Computed values

We ran ωB97M-V/SMD//B3LYP-D4 with no outer waters on the aqueous conversion of [In(C2HO4)(H2O)6]²⁺ (pentagonal bipyramidal, singlet, ligand bound by 1 carboxyl O, protonated at carboxyl O) to [In(C2HO4)(H2O)4]²⁺ (octahedral, singlet, ligand bound by 2 carboxyl O, protonated at carboxyl O) (balanced by liquid water; ligand, in any protonation state: oxalate) (remark: not checked against measurements) and found that its Gibbs energy change under standard-state conditions at 25 °C is -18.1 kJ/mol.
When the aqueous conversion of [Zn(C3H2O4)(H2O)4] (octahedral, singlet, ligand bound by 2 carboxyl O) to [Zn(C3H2O4)(H2O)3] (trigonal bipyramidal, singlet, ligand bound by 2 carboxyl O) (balanced by liquid water; ligand, in any protonation state: malonate) is calculated with r2SCAN-D4/SMD//B3LYP-D4 with no outer waters (remark: not checked against measurements), the Gibbs energy change under standard-state conditions at 25 °C is 4.8 kJ/mol.
We ran ωB97M-V/SMD//B3LYP-D4 with no outer waters on the aqueous conversion of [TeO(C6H4O2)(OH)3]⁻ (octahedral, singlet, ligand bound by 2 phenolic O) to [TeO(C6H5O2)(OH)4]⁻ (octahedral, singlet, ligand bound by 1 phenolic O, protonated at phenolic O) (balanced by liquid water; ligand, in any protonation state: catecholate) (remark: not checked against measurements) and found that its Gibbs energy change under standard-state conditions at 25 °C is 26.6 kJ/mol.
We ran r2SCAN-D4/SMD//B3LYP-D4 with no outer waters on the aqueous conversion of [Bi(C6H4O2)(H2O)3]⁺ (roughly square pyramidal, singlet, ligand bound by 2 phenolic O) to [Bi(C6H4O2)(H2O)4]⁺ (octahedral, singlet, ligand bound by 2 phenolic O) (balanced by liquid water; ligand, in any protonation state: catecholate) (remark: not checked against measurements) and found that its Gibbs energy change under standard-state conditions at 25 °C is 4.1 kJ/mol.
We ran ωB97M-V/SMD//B3LYP-D4 with 12 explicit outer waters and a learned potential's vibrations on the aqueous conversion of [Co(SO4)(H2O)5]⁺ (octahedral, singlet, ligand bound by 1 sulfuryl O) to [Co(SO4)(H2O)4]⁺ (octahedral, singlet, ligand bound by 2 sulfuryl O) (balanced by liquid water; ligand, in any protonation state: sulfate) (remark: not checked against measurements; unsure by about 10 kJ/mol) and found that its Gibbs energy change under standard-state conditions at 25 °C is 26.0 kJ/mol.
We ran LC-ωPBE-D3(BJ)/SMD//B3LYP-D4 with no outer waters on the aqueous conversion of [Ga(NH3)2(OH)(H2O)3]²⁺ (octahedral, singlet) to [Ga(NH3)2(OH)(H2O)]²⁺ (tetrahedral, singlet) (any H2O consumed or released counted as liquid water) (remark: not checked against measurements) and found that its Gibbs energy change under standard-state conditions at 25 °C is 4.0 kJ/mol.
We ran ωB97M-V/SMD//B3LYP-D4 with no outer waters on the aqueous conversion of [In(H2O)6]³⁺ (octahedral, singlet) to [In(H2O)8]³⁺ (square antiprismatic, singlet) (balanced by liquid water) (remark: not checked against measurements) and found that its Gibbs energy change under standard-state conditions at 25 °C is 23.5 kJ/mol.
We ran ωB97M-V/SMD//B3LYP-D4 with no outer waters on the aqueous conversion of [CeF4(OH)(H2O)]²⁻ (octahedral, doublet) to [CeF4(OH)]²⁻ (trigonal bipyramidal, doublet) (any H2O consumed or released counted as liquid water) (remark: not checked against measurements) and found that its Gibbs energy change under standard-state conditions at 25 °C is -2.3 kJ/mol.